Crystal; Space group; Case; Method; Remark; Result
UIBr3; C2/m, monoclinic; -; r2SCAN+rVV10; -; "effective hole mass parallel to b 8.4 m0; m*h,a 13 m0"
Ba2Au4ZnGe3 (barium gold zinc germanide); P-4m2, tetragonal; -; r²SCAN; -; formation energy per atom -0.5 eV/atom
Sn4SbTe5; I4/m, tetragonal; -; r2SCAN+rVV10; -; "Sb–Te nearest-neighbor distance 3.12 Å; Sn–Te nearest-neighbor distance 3.15 Å"
Ce8C3O4N; R-3m, rhombohedral; -; r²SCAN; -; "Fermi-level DOS projected onto Ce 5d orbitals (per eV per Ce atom) 0.24; Fermi-level DOS projected onto Ce 4f orbitals (per eV per Ce atom) 1.11; Fermi-level DOS projected onto C 2p orbitals (per eV per C atom) 0.043; Fermi-level DOS projected onto O 2p orbitals (per eV per O atom) 0.017; Fermi-level DOS projected onto N 2p orbitals (per eV per N atom) 0.023"
Sb4As3Se; Pm; -; r2SCAN+rVV10; -; "average volume of antimony atoms by Bader partitioning 25.9 Å^3; average volume of arsenic atoms by Bader partitioning 24.9 Å^3; average volume of selenium atoms by Bader partitioning 26.9 Å^3"
CaScZnGa; F-43m; -; r²SCAN; metallic, and in good metals electrons carry most of the heat; "electronic part of the thermal conductivity at 300 K derived from the electrical resistivity via the W–F law 30 W m-1 K-1; ratio of bulk modulus to shear modulus 1.52; P-wave velocity VP 5.06 km/s; transverse sound velocity 3.00 km/s; average sound velocity 3.32 km/s; TD 358 K; κ_min 0.81 W m-1 K-1"
KSnS3 (potassium tin sulfide); P-1, triclinic; -; r2SCAN+rVV10; -; "shortest S–S bond length 2.09 Å; Sn–S nearest-neighbor distance 2.42 Å; K–S nearest-neighbor distance 3.19 Å"
K2Sr2NpO6; C2/m; 237Np Mössbauer spectrum; r²SCAN; -; chemical isomer shift of neptunium with respect to NpAl2 -60 mm/s